DFT results

* Ir4Si3Y2Zn (space group P-4m2): r2SCAN meta-GGA intensity reflection coefficient at 450 nm 53 %, intensity reflection coefficient at 550 nm 53 %, intensity reflection coefficient at 633 nm 52 %, intensity reflection coefficient at 650 nm 52 %
* Al3Ba3Ga2 (space group P63/mmc): r2SCAN meta-GGA volume 28.2 A^3/atom
* DyLi3Pm2Se6 (space group C2/m): HSE06 hybrid DFT (remark: 4f levels left out) theoretical VBM–CBM gap 2.21 eV
* Cs4La3PuTe8 (space group R-3m): r²SCAN+rVV10 shifted to the HSE06 gap refractive index at 589 nm (E ⊥ c) 2.62, RI at 589 nm (along c) 2.40
* BaCs2PbSb2 (space group Pmc21): r²SCAN+rVV10 average QTAIM charge of Cs 0.66 e, average QTAIM charge of Ba 1.29 e, average QTAIM charge of Pb -0.03 e, average QTAIM charge of Sb -1.30 e
* Fr2I6InY (space group Fm-3m): r²SCAN+rVV10 shifted to the HSE06 gap refractive index in the long-wavelength limit 2.04, high-frequency dielectric constant ε∞ 4.14, RI at 589 nm 2.15, Abbe's number 11, direct-transition absorption onset at α = 1 × 10⁴ cm⁻¹ 3.14 eV, theoretical E_onset − Eg 0.19 eV
* C24H34Cl2N4NiO4P2S4 (space group P-1): r²SCAN+rVV10 occupation n_3p per S atom 4.5, sulfur 3p band centre (filled states only, valence band top at zero) -2.59 eV, occupation n_3p per Cl atom 5.1, chlorine 3p band centre (filled states only, valence band top at zero) -4.20 eV
* Hf4Ru3Zn (space group Pmmm): r2SCAN meta-GGA volume 17.1 A^3/atom